orthorhombic Ti5ON4 [Immm] was studied in r2SCAN meta-GGA, where its width of hyperbolic range equals 0.00 eV and its mean interband ε2 from 800 to 2500 nm equals 14.
Within r2SCAN meta-GGA, Ca4InSi [C2/c] is found to have a width of hyperbolic range of 0.09 eV and a mean interband ε2 from 800 to 2500 nm of 30.
Within r2SCAN meta-GGA, YZnGe2 [I4/mmm] is found to have a width of hyperbolic range of 0.00 eV and a mean interband ε2 from 800 to 2500 nm of 40.
orthorhombic Ba-Zn-Bi compound BaZnBi3 [Pmn21] was studied in r2SCAN+rVV10, where its width of hyperbolic range equals 0.00 eV and its mean interband ε2 from 800 to 2500 nm equals 38.
tetragonal Rh-Pd-Sn compound Rh2PdSn [I4/mmm] was studied in r2SCAN meta-GGA, where its width of hyperbolic range equals 0.00 eV and its mean interband ε2 from 800 to 2500 nm equals 38.
Within r2SCAN meta-GGA, tetragonal Sc2MgAg2Au2In [P-4m2] is found to have a width of hyperbolic range of 0.00 eV and a mean interband ε2 from 800 to 2500 nm of 34.
Within r2SCAN meta-GGA, orthorhombic Y-Zr-Pt compound Y5ZrPt6 [Immm] is found to have a width of hyperbolic range of 0.00 eV and a mean interband ε2 from 800 to 2500 nm of 18.
Within r2SCAN meta-GGA, monoclinic hafnium titanium niobium nitride (HfTi2NbN4) [P2/m] is found to have a width of hyperbolic range of 0.00 eV and a mean interband ε2 from 800 to 2500 nm of 29.